DFT results

GGA-PBEsol run on BaHfZn₂ (P4/mmm), uniaxial strain ε = +1% along [110] finished: average Poisson strain = -0.170 %
LDA run on lithium metal (Im-3m) finished: DOS near EF (about ±0.2 eV) = 0.476 states/eV per atom, mean Fermi velocity ⟨vF⟩ = 8.204 10⁵ m/s, Hill shear modulus = 4.82 GPa, E_Hill = 13.16 GPa, elastic stiffness constant C11 = 16.81 GPa, elastic stiffness constant C12 = 16.01 GPa; vs measured: shear modulus 4.3 GPa (bcc), Young's modulus 11.5 GPa (bcc), C11 13.5 GPa (bcc, 298 K), C12 11.4 GPa (single crystal, 298 K, adiabatic)
r²SCAN run on ordered AlP₀.₆Sb₀.₄ (R3m) finished: direction-averaged hole mass mh (harmonic mean) = 0.297 mₑ
SevenNet-0+D3(BJ) (machine-learned potential) run on LiBiSn₂O₆ (P4/mmm) finished: E_form = -1.51 eV/atom
HSE run on ordered Mg₀.₁₂₅Zn₀.₈₇₅S₀.₇₅Se₀.₂₅ (P3m1) finished: theoretical lowest direct bandgap = 2.765 eV
rSCAN run on InB₄As₅ (R3m) finished: theoretical E_gap = 0.00 eV
GFN1-xTB (tight binding) run on AlB₆N₄As₃ (Cm) finished: lowest zone-centre optic mode frequency (negative when imaginary) = 78.02 cm⁻¹
GGA-PBE run on K₅AgS₃ (P-62m), +1.5% (0001) biaxial strain finished: theoretical lowest direct bandgap = 1.170 eV
vdW-DF-cx run on SrAu₅ (P6/mmm) finished: total density of states (TDOS) at EF = 0.347 states/eV per atom
GGA-PBE run on ordered HfSn₀.₅Ge₀.₅O₄ (Cmmm), -0.5% (001) biaxial strain finished: effective mass of electrons = 0.33 mₑ
GGA-PBEsol run on trinickel boride (Pnma) finished: E_form = -0.30 eV/atom; vs measured: formation enthalpy -0.23 eV/atom (orthorhombic, 298 K)
vdW-DF-C09 run on lithium bismuthide (P6₃/mmc), +2.4% strain along the [11-20] axis, no transverse cell relaxation finished: E(ε) − E(0) = 2.466 meV atom⁻¹, σ_uniaxial (tensile > 0) = 1.424 GPa